{"formula": "InTa3", "sg": "P4/mmm, No. 123", "case": "(100) plane strained biaxially by +2.4%", "xc": "DFT-PBEsol", "average DOS within approximately ±0.2 eV of the Fermi level [states/eV per atom]": 0.569, "mean Fermi velocity ⟨vF⟩ [10⁵ m/s]": 3.572, "energy relative to the unstrained structure [meV atom⁻¹]": 14.23, "direction-averaged in-plane stress σip (positive for tension) [GPa]": 5.071}
{"formula": "MgCu5", "sg": "P6/mmm", "xc": "DFT (LDA)", "average DOS within approximately ±0.2 eV of the Fermi level [states/eV per atom]": 0.322}
{"formula": "Ga2InSrZn", "sg": "Imm2, No. 44", "xc": "N12", "average DOS within approximately ±0.2 eV of the Fermi level [states/eV per atom]": 0.289}
{"formula": "InLaZn4", "sg": "Cmmm, No. 65", "case": "lattice parameters set to LaCu4In values", "xc": "r²SCAN+SOC", "average DOS within approximately ±0.2 eV of the Fermi level [states/eV per atom]": 0.241}
{"formula": "AsBaF", "sg": "Cmcm, No. 63", "case": "(001) plane strained biaxially by +1%", "xc": "DFT-PBEsol", "remark": "doubtful", "average DOS within approximately ±0.2 eV of the Fermi level [states/eV per atom]": 0.163}
{"formula": "CoAlSi", "sg": "P21/m", "case": "at 6 GPa", "xc": "LAK", "average DOS within approximately ±0.2 eV of the Fermi level [states/eV per atom]": 0.438}
{"formula": "Au2HfTi", "sg": "P4mm, No. 99", "case": "7.5 GPa", "xc": "DFT-PBEsol", "average DOS within approximately ±0.2 eV of the Fermi level [states/eV per atom]": 0.492, "mean Fermi velocity ⟨vF⟩ [10⁵ m/s]": 4.510}
{"formula": "MoNi", "sg": "Pmma, No. 51", "case": "lattice parameters set to MoPt values", "xc": "DFT-PBEsol", "average DOS within approximately ±0.2 eV of the Fermi level [states/eV per atom]": 1.073, "mean Fermi velocity ⟨vF⟩ [10⁵ m/s]": 2.750}
{"formula": "Au7Ge", "sg": "Fm-3m", "xc": "PBEsol+SOC", "average DOS within approximately ±0.2 eV of the Fermi level [states/eV per atom]": 0.297}
{"formula": "CN4Nb4Ta", "sg": "P3m1, No. 156", "xc": "TASK", "average DOS within approximately ±0.2 eV of the Fermi level [states/eV per atom]": 0.266}
{"formula": "Al2In2N3Sb", "sg": "Pm, No. 6", "case": "(100) plane strained biaxially by +3%", "xc": "DFT-r2SCAN", "average DOS within approximately ±0.2 eV of the Fermi level [states/eV per atom]": 0.109, "energy relative to the unstrained structure [meV atom⁻¹]": 18.62, "direction-averaged in-plane stress σip (positive for tension) [GPa]": 5.800}
{"formula": "SrLaIr2P2", "sg": "P-3m1", "xc": "WC", "average DOS within approximately ±0.2 eV of the Fermi level [states/eV per atom]": 0.792}
{"formula": "AsGePSn", "sg": "R3m, No. 160", "case": "lattice parameters set to ZnGePAs values", "xc": "DFT-r2SCAN", "average DOS within approximately ±0.2 eV of the Fermi level [states/eV per atom]": 0.586, "mean Fermi velocity ⟨vF⟩ [10⁵ m/s]": 7.100, "direction-averaged Drude plasma frequency [eV]": 6.634, "in-plane Drude plasma frequency [eV]": 6.699, "unscreened plasma frequency along c [eV]": 6.502, "⟨ρλ⟩ (orientational average) [10⁻¹⁶ Ω m²]": 9.285}
{"formula": "Sr2SnPbSi", "sg": "Pm", "xc": "DFT-r2SCAN", "average DOS within approximately ±0.2 eV of the Fermi level [states/eV per atom]": 0.350}
{"formula": "SnSe", "sg": "P63mc", "case": "on the lattice of GeSe", "xc": "r²SCAN+rVV10", "average DOS within approximately ±0.2 eV of the Fermi level [states/eV per atom]": 0.303}
{"formula": "As2CdHf", "sg": "R-3m, No. 166", "xc": "DFT-HSE06", "average DOS within approximately ±0.2 eV of the Fermi level [states/eV per atom]": 0.139}
{"formula": "BaCuAl2", "sg": "R-3m", "xc": "MS2", "average DOS within approximately ±0.2 eV of the Fermi level [states/eV per atom]": 0.763, "mean Fermi velocity ⟨vF⟩ [10⁵ m/s]": 4.293}
{"formula": "Co3Pt", "sg": "Pm-3m, No. 221", "xc": "DFT-r2SCAN", "average DOS within approximately ±0.2 eV of the Fermi level [states/eV per atom]": 0.681, "mean Fermi velocity ⟨vF⟩ [10⁵ m/s]": 4.158, "electron spin polarization in an energy window around EF [%]": -73.69, "maximum spin magnetic moment on a single atom [μB]": 2.080}
{"formula": "BaZnGa3", "sg": "I4mm", "xc": "DFT-HSE06", "average DOS within approximately ±0.2 eV of the Fermi level [states/eV per atom]": 0.315, "isotropic shear modulus μ (Hill approximation) [GPa]": 34.48, "modulus of elasticity (Hill average) [GPa]": 83.81, "C11 [GPa]": 86.35, "C12 [GPa]": 19.59, "C13 [GPa]": 36.68}
{"formula": "Mo3W", "sg": "Immm, No. 71", "xc": "DFT-HSE06", "average DOS within approximately ±0.2 eV of the Fermi level [states/eV per atom]": 0.419, "mean Fermi velocity ⟨vF⟩ [10⁵ m/s]": 8.248}
{"formula": "CrB-type BTa", "case": "+0.75% [001] uniaxial strain", "xc": "optB88-vdW", "average DOS within approximately ±0.2 eV of the Fermi level [states/eV per atom]": 0.215, "mean Fermi velocity ⟨vF⟩ [10⁵ m/s]": 6.314, "energy relative to the unstrained structure [meV atom⁻¹]": 0.832, "axial stress under uniaxial loading (tensile positive) [GPa]": 3.325}
{"formula": "Mo2Ru", "sg": "I4/mmm, No. 139", "xc": "DFT-r2SCAN", "average DOS within approximately ±0.2 eV of the Fermi level [states/eV per atom]": 1.124, "mean Fermi velocity ⟨vF⟩ [10⁵ m/s]": 4.475}
{"formula": "Ag4NiRh", "sg": "Pmmm, No. 47", "xc": "DFT-PBEsol", "average DOS within approximately ±0.2 eV of the Fermi level [states/eV per atom]": 0.796, "electron spin polarization in an energy window around EF [%]": -18.56, "isotropic shear modulus μ (Hill approximation) [GPa]": 46.92, "modulus of elasticity (Hill average) [GPa]": 127.7, "maximum spin magnetic moment on a single atom [μB]": 0.471, "νH": 0.360}
{"formula": "AgAl5Ga", "sg": "P4/mmm, No. 123", "xc": "N12", "remark": "doubtful", "average DOS within approximately ±0.2 eV of the Fermi level [states/eV per atom]": 0.390}
{"formula": "BaCd4Ga2In2Sr", "sg": "Amm2, No. 38", "xc": "HISS", "average DOS within approximately ±0.2 eV of the Fermi level [states/eV per atom]": 0.345}
{"formula": "Pd2Ni", "sg": "I4/mmm", "case": "+1% uniaxial strain along [001]", "xc": "DFT-r2SCAN", "average DOS within approximately ±0.2 eV of the Fermi level [states/eV per atom]": 0.902, "mean Fermi velocity ⟨vF⟩ [10⁵ m/s]": 4.026, "electron spin polarization in an energy window around EF [%]": -72.12, "maximum spin magnetic moment on a single atom [μB]": 1.066, "energy relative to the unstrained structure [meV atom⁻¹]": 0.544, "axial stress under uniaxial loading (tensile positive) [GPa]": 1.055}
{"formula": "CaNiZn4", "sg": "P-6m2, No. 187", "xc": "DFT-r2SCAN", "average DOS within approximately ±0.2 eV of the Fermi level [states/eV per atom]": 0.450, "direction-averaged Drude plasma frequency [eV]": 5.526, "in-plane Drude plasma frequency [eV]": 4.865, "unscreened plasma frequency along c [eV]": 6.654, "⟨ρλ⟩ (orientational average) [10⁻¹⁶ Ω m²]": 11.83, "basal-plane ρλ [10⁻¹⁶ Ω m²]": 14.46}
{"formula": "Cu3InO2", "sg": "R-3m, No. 166", "case": "5 GPa", "xc": "OFR2", "average DOS within approximately ±0.2 eV of the Fermi level [states/eV per atom]": 0.110}
{"formula": "Ru3W5", "sg": "Pm, No. 6", "case": "lattice parameters set to W5Mo3 values", "xc": "SG4", "average DOS within approximately ±0.2 eV of the Fermi level [states/eV per atom]": 0.898}
{"formula": "HfTaN", "sg": "Pmn21", "xc": "rev-vdW-DF2", "average DOS within approximately ±0.2 eV of the Fermi level [states/eV per atom]": 0.264}
{"formula": "C2Mo4PSi", "sg": "P-6m2, No. 187", "xc": "DFT-r2SCAN", "average DOS within approximately ±0.2 eV of the Fermi level [states/eV per atom]": 0.606}
{"formula": "N3Nb2Ti2", "sg": "C2/m, No. 12", "xc": "SOGGA", "average DOS within approximately ±0.2 eV of the Fermi level [states/eV per atom]": 0.458}